[GLLB-SC] monoclinic HgTl2PbBr4 (C2/m, monoclinic), -0.5% biaxial strain in the (100) plane: effective mass of electrons = 0.38 m_0
[SCAN+rVV10] trigonal PbCd2SeTe2 (P3m1, trigonal), at 1 GPa (remark: doubtful): effective mass of electrons = 0.68 m_0
[TASK] NiAs-type BaO (P6_3/mmc, hexagonal), at 12 GPa: effective mass of electrons = 0.46 m_0; vs experiment: BaO (phase not stated) at ambient pressure: electron mass 0.59 m_e (600 K, Hall mobility)
[TASK] Ba6SnO8 (Fm-3m): effective mass of electrons = 0.49 m_0
[DFT (r2SCAN)] monoclinic RbLiCuAs (P2_1/m, monoclinic), +3% biaxial strain in the (001) plane: effective mass of electrons = 0.34 m_0
[WC] Sn3As4 (P-43m): effective mass of electrons = 0.09 m_0
[HSE06+D3] monoclinic C2H4N2Te2 (P2_1/c, monoclinic): effective mass of electrons = 1.04 m_0
[DFT (PBEsol)] tetragonal Cd2SiTe4 (I-42m, tetragonal): effective mass of electrons = 0.16 m_0
[MGGAC] rhombohedral RbAuF6 (R-3m, rhombohedral) (remark: doubtful): effective mass of electrons = 3.79 m_0
[r2SCAN+D3(BJ)] orthorhombic Lu2SeO5 (Aem2, orthorhombic), on the lattice of Bi2SeO5: effective mass of electrons = 1.00 m_0
[DFT (r2SCAN)] monoclinic ordered Sn0.5Si2.5N4 (Pm, monoclinic), +2.25% shear strain between [010] and [001]: effective mass of electrons = 0.53 m_0
[mBEEF] monoclinic HfTi2O6 (C2/m, monoclinic): effective mass of electrons = 1.24 m_0
[SCAN] InSiS3 (P-31m): effective mass of electrons = 0.24 m_0
[rSCAN] cubic Li4HF3 (Pm-3m, cubic), +1.5% uniaxial strain along [111], other dimensions held: effective mass of electrons = 1.21 m_0
[DFT (PBEsol)] triclinic CdHg2ZnS4 (P1, triclinic): effective mass of electrons = 0.04 m_0
[HSE06+D3(BJ)] triclinic ordered Zr0.5Ti0.5S3 (P-1, triclinic): effective mass of electrons = 0.77 m_0
[DFT (r2SCAN)] orthorhombic SrCu3InSe4 (Ama2, orthorhombic), on the lattice of SrCu3InS4: effective mass of electrons = 0.19 m_0
[DFT (r2SCAN)] rhombohedral Sn4ZnSeTe4 (R3m, rhombohedral) (remark: doubtful: this method may have relaxed the cell to another structure than the given one): effective mass of electrons = 0.16 m_0
[GLLB-SC] monoclinic Na2CN2 (C2/m, monoclinic), +2% biaxial strain in the (001) plane: effective mass of electrons = 0.70 m_0
[r2SCAN+D3(BJ)] orthorhombic SO2 (Aea2, orthorhombic): effective mass of electrons = 2.41 m_0
[r2SCAN+rVV10] orthorhombic Al4InP2Sb3 (Imm2, orthorhombic), +0.75% uniaxial strain along [001]: effective mass of electrons = 0.38 m_0
[hybrid DFT (HSE06)] Ba2SrSb2 (P-3m1): effective mass of electrons = 0.39 m_0
[DFT (PBEsol)] TlNO2 (P3121), -2.4% biaxial strain in the (0001) plane: effective mass of electrons = 0.89 m_0
[hybrid DFT (HSE06)] tetragonal ordered Mg0.6Hg0.4Se (I-4m2, tetragonal): effective mass of electrons = 0.15 m_0
[DFT (PBEsol)] Ca2NbN3 (C2/c), -3% biaxial strain in the (010) plane: effective mass of electrons = 0.89 m_0
[LAK] Ba2ZnMoO6 (Fm-3m): effective mass of electrons = 1.53 m_0
[revTPSS] sulvanite Cu3VS4 (P-43m): effective mass of electrons = 1.79 m_0
[DFT-LDA] cubic KBaSb (F-43m, cubic): effective mass of electrons = 0.23 m_0
[DFT (r2SCAN)] tetragonal RbMgLiTe2 (I-4m2, tetragonal): effective mass of electrons = 0.23 m_0
[r2SCAN+rVV10] SnS (P21/m): effective mass of electrons = 0.21 m_0; vs experiment: SnS (orthorhombic, Pnma): electron mass 0.45 m_e (density-of-states)
[DFT (r2SCAN)] trigonal In2GaN3 (P3m1, trigonal), on the lattice of In2AlN3: effective mass of electrons = 0.06 m_0
[mBJ] cubic NaCaTlGe (F-43m, cubic) (remark: doubtful: the gap is so narrow that the bands may be inverted): effective mass of electrons = 0.12 m_0